Simulation summary

| crystal | symmetry | method | remark | result |
|---|---|---|---|---|
| AgGe$_{2}$As$_{3}$ | Cc, monoclinic | r2SCAN | may be too low, without LO-TO splitting | phonon cut-off frequency ν$_{max}$ 279 1/cm |
| PdSiSeS$_{2}$ | C2/m, monoclinic | r2SCAN+rVV10 | - | phonon cut-off frequency ν$_{max}$ 571 1/cm; highest longitudinal-optic mode frequency at the Brillouin zone centre 571 1/cm; phonon band centre 247 1/cm; equivalent Debye temperature for the first phonon frequency moment 474 K; largest phonon band gap 89 1/cm; ZPE 46.0 meV/atom |